formula & case & method & remark & result \\
\hline
low-density amorphous SiO$_{2}$ & one H2O molecule, at the top of the barrier in one periodic cell's bottleneck, closest contact 2.25 Å between H of the gas and O of the glass, opening centred 3.12 Å from the nearest atom of the undisturbed structure & r²SCAN+rVV10 & the glass is a bond-switching model; a lower path may be missing & 7th highest harmonic vibrational wavenumber of the guest in the rigid glass 80 cm^-1 \\
a-SiOCN (11 at.% H, Si$_{40}$O$_{40}$N$_{18}$C$_{10}$H$_{14}$ supercell) & one CO2 molecule, solute at rest in its lowest-energy site in one amorphous cell, centred 3.1 Å from the nearest atom of the solute-free host, minimum solute–host separation r(O–H) = 2.70 Å & r²SCAN+rVV10 & the glass is a bond-switching model; for the intact gas, which may also react with the glass & 7th highest harmonic vibrational wavenumber of the guest in the rigid glass 60 cm^-1; 8th highest harmonic vibrational wavenumber of the guest in the rigid glass 50 cm^-1; 9th highest harmonic vibrational wavenumber of the guest in the rigid glass 40 cm^-1 \\